With the study of doping limits (r²SCAN+rVV10, against HSE06's band edges), we obtain for rhombohedral Ba2BiSbO6 a n-type doping limit below the conduction-band bottom of 0.98 eV and a p-type doping limit above the valence-band top of 0.07 eV.
With the study of doping limits (r²SCAN, against HSE06's band edges), we obtain for orthorhombic Pr2Ti3O8Br2 (Pbcn) a n-type doping limit below the conduction-band bottom of 0.00 eV and a p-type doping limit above the valence-band top of 1.05 eV.
Calculations on spinel CdIn2Se4 with the study of doping limits (r²SCAN+rVV10, against HSE06's band edges) yield a n-type doping limit below the conduction-band bottom of -0.74 eV and a p-type doping limit above the valence-band top of 0.79 eV.
Calculations on spinel MgIn2S4 with the study of doping limits (r²SCAN, against HSE06's band edges) yield a n-type doping limit below the conduction-band bottom of 0.22 eV, a p-type doping limit above the valence-band top of 1.29 eV and a lower doping limit of 0.22 eV.